Simulation summary

According to TASK, a missing As atom near the Al2O3/In0.5Ga0.5As(001) interface, As-terminated on the In0.5Ga0.5As side (6.8 Å into the In0.5Ga0.5As from interface 1, the upper As-terminated (001) face of In0.5Ga0.5As against Al2O3, at a site bonded to 2 Ga + 2 In) (remark: one site in one model; shallow levels aren't counted) has a stable defect charge at EF − EV = 0, with EV that of In0.5Ga0.5As of 1 e and a q(EF = E_CBM), In0.5Ga0.5As of -1 e.
According to TASK, an As vacancy near the interface of pseudomorphic In0.5Al0.5As on In0.5Ga0.5As(001) (0.7 Å into the In0.5Ga0.5As from interface 1, at a site bonded to 1 Al + 1 Ga + 2 In) (remark: one site in one model; shallow levels aren't counted) has a stable defect charge at EF − EV = 0, with EV that of In0.5Ga0.5As of 1 e and a q(EF = E_CBM), In0.5Ga0.5As of -1 e.